Computed values

With DFT-PBEsol, we obtain for a (010) film of WMo (about 9 Å thick ({110} on the underlying cubic axes), with Nb for the outermost Mo) (remark: doubtful: the result may have an error that comes from the set-up or the analysis) a distance from a replaced site to the nearest atom of the rest of the film of 2.727 Å.

With DFT-PBE, we obtain for a (10-11) film of Sb (about 11 Å thick, with As for the outermost Sb) (remark: doubtful: a label or description may not fit the structure that was computed) a distance from a replaced site to the nearest atom of the rest of the film of 2.815 Å.

Calculations on a (110) thin film of HfCo (about 9 Å thick, with Ga for the outermost Hf) with DFT-PBEsol yield a distance from a replaced site to the nearest atom of the rest of the film of 2.599 Å.

With DFT-PBE, we obtain for a (11-20) film of TiCu (about 8 Å thick, with Nb for the outermost Ti) (remark: doubtful) a distance from a replaced site to the nearest atom of the rest of the film of 2.522 Å.